First-principles data

crystal  symmetry  system  functional  remark  result
TiMo₃S₄Te₄  P3m1  neutral Te on the S site (Te_S) (site 1 of 4), 36-atom cell  DFT (PBE)  -  DOS within ~0.4 eV of EF 0.367 states/eV per atom
Ga4TeSe2S  P3m1  neutral Ga vacancy (site 2 of 4), 32-atom cell  PBE+D3(BJ)  doubtful  net spin magnetic moment per cell 0.333 μ_B; largest local spin magnetic moment μ_spin 0.058 μ_B
PbGe  F-43m  Sb substituting for Ge, 1 in 16  SevenNet-0 (machine-learned potential)  -  substitutional energy -0.40 eV
ZrSn₂S₆  -  neutral S-site vacancy (V_S) (next to 2 Sn and 1 Zr) in a sheet, 27-atom cell  SCAN  -  calculated largest energy gap near the Fermi level 0.842 eV; calculated HOMO-LUMO energy gap ΔEHL 0.842 eV
Ti₂MnCo(110) surface  P4/mmm  8.4 Å film  r2SCAN meta-GGA  doubtful: it includes the strain energy of another functional's geometry  surface formation energy 2.29 J m⁻²
ordered MoSe₁.₅Te₀.₅  Pmm2  -  SevenNet-l3i5+D3(BJ) (machine-learned potential)  -  incompressibility 45 GPa
Co₂CuAl  -  slab model of the (001) surface, about 8 Å thick (on the ordered crystal's own axes), with Ti for the outermost Al  DFT (PBEsol)  -  calculated Eg 0.00 eV
As₂Te₃  C2/m  freestanding sheet, 1 layer  PBE+D3(BJ)  -  hole effective mass (harmonic mean over directions) 0.289 mₑ